{"formula": "atomic O adsorbed on bare TiN(111), ending in Ti", "case": "areal density of adsorbates: 1.08 nm⁻²", "xc": "r²SCAN+rVV10", "remark": "the slab's magnetism is unchecked; the slab's magnetism is probably much exaggerated", "q_ads (Bader, net) [e]": -1.28, "work function change upon adsorption [eV]": -0.04, "unsigned net spin moment of the adsorbate by Hirshfeld population analysis [μ_B]": 0.04}
{"formula": "AlMe2Cl adsorbed on 4H-SiC(0001), with one H on each top Si atom", "case": "coverage 1.02 × 10¹⁴ cm⁻², molecular state", "xc": "r²SCAN+rVV10", "q_ads (Bader, net) [e]": -0.01, "vacuum-level change caused by the adsorbate [eV]": 0.28}
{"formula": "atomic H adsorbed on fluorinated bixbyite Y2O3(111), with 9.3 F per nm²", "case": "areal density of adsorbates: 0.52 nm⁻²", "xc": "r²SCAN+rVV10", "remark": "a self-trapped state could be lower; the gap nearly closes, so it's sensitive to the cell and method; one of several forms of this termination", "q_ads (Bader, net) [e]": 0.56, "vacuum-level change caused by the adsorbate [eV]": -1.02, "unsigned net spin moment of the adsorbate by Hirshfeld population analysis [μ_B]": 0.01}
{"formula": "SiH3SiH2SiH2 adspecies on the Si termination of Mo5Si3(110)", "xc": "rev-vdW-DF2", "remark": "a bond is so stretched that an adsorbate may be little more than its pieces; some starts fell apart, so it may be short-lived", "total net Bader charge summed over the adsorbate atoms [e]": -0.39, "work function change upon adsorption at one adsorbate per 1.01 nm² [eV]": -0.28, "top harmonic vibrational frequency of the adsorbed species [cm^-1]": 2132}
{"formula": "Ru(0001) with adsorbed RuH(PF3)3", "xc": "rev-vdW-DF2", "remark": "some starts fell apart, so it may be short-lived", "total net Bader charge summed over the adsorbate atoms [e]": -0.40, "work function change upon adsorption at one adsorbate per 1.59 nm² [eV]": 0.22, "top harmonic vibrational frequency of the adsorbed species [cm^-1]": 957}
{"formula": "GaCl adsorbed on bare Cu(111)", "case": "coverage 1.14 per nm², intact", "xc": "r²SCAN+rVV10", "q_ads (Bader, net) [e]": 0.17, "work function change upon adsorption [eV]": 0.35}
{"formula": "COH surface species on NiSi(010) with Ni and Si in the outermost layer (axis lengths b < a < c)", "xc": "rev-vdW-DF2", "total net Bader charge summed over the adsorbate atoms [e]": -1.32, "work function change upon adsorption at one adsorbate per 1.16 nm² [eV]": -0.20, "top harmonic vibrational frequency of the adsorbed species [cm^-1]": 3550}
{"formula": "Mo(111) with adsorbed Al(CH3)2", "xc": "rev-vdW-DF2", "total net Bader charge summed over the adsorbate atoms [e]": 0.03, "work function change upon adsorption at one adsorbate per 1.2 nm² [eV]": -0.38, "top harmonic vibrational frequency of the adsorbed species [cm^-1]": 2964}